Simulation summary

[LAK on r2SCAN geometries] amorphous InGaZnO4 quenched at 3 K/ps, O atom (neighbours Zn at 1.91 Å (which has 4 O), Zn at 1.93 Å (5 O), In at 2.10 Å (5 O); 3.64 Å from the defect) at an O vacancy holding one H (charge +1; as H on metal; the missing O was bonded to 2 In, 1 Ga and 1 Zn; nearest metals In at 2.1 Å, Zn at 2.2 Å, Ga at 2.2 Å, In at 2.8 Å and Ga at 3.3 Å) (remark: such values missed their lab check; a learned potential made the glass; includes a lasting rearrangement of the glass; the sign means little, as η is near 1): oxygen-17 quadrupolar coupling C_Q = 3.20 MHz, electric field gradient asymmetry parameter = 0.99